Crystal	Functional	Remark	Thermochemical threshold energy at 0 K [eV]
YCl2⁻ + F dissociation channel of electron attachment to an isolated YFCl2 molecule	CCSD(T)//ωB97X-D3(BJ)	not checked against measurements	5.19
the gas-phase dissociative ionization e⁻ + Mg(OH)(OMe) → Mg(OH) + OCH3⁺ (rearranged) + 2 e⁻	B2GP-PLYP-D3(BJ)//ωB97X-D3(BJ)	not checked against measurements	11.22
the gas-phase ion-pair formation e⁻ + ScCl3(OMe2) → ScCl3⁻ + Me2O⁺ + e⁻	PBE0-D3(BJ)//ωB97X-D3(BJ)	not checked against measurements	9.17
e + MoClBr → Cl + MoBr+ + 2e (dissociative ionization, gas phase)	B2GP-PLYP-D3(BJ)//ωB97X-D3(BJ)	not checked against measurements	11.90
gas-phase dissociative electron attachment e⁻ + SbEt → Sb⁻ + C2H5	r²SCAN-D4//ωB97X-D3(BJ)	not checked against measurements	0.72
gas-phase dissociative electron attachment e⁻ + TiCl2(OEt) → TiCl(OEt) + Cl⁻	PBE0-D3(BJ)//ωB97X-D3(BJ)	not checked against measurements	1.19
gas-phase ion-pair formation e⁻ + Sb(OEt)3 → Sb(OEt)2⁻ + OEt⁺ (rearranged) + e⁻	PBE0-D3(BJ)//ωB97X-D3(BJ)	not checked against measurements	8.26
the gas-phase dissociative electron attachment e⁻ + SeF5 → SeF4⁻ + F	ωB97M-V//ωB97X-D3(BJ)	not checked against measurements	-1.05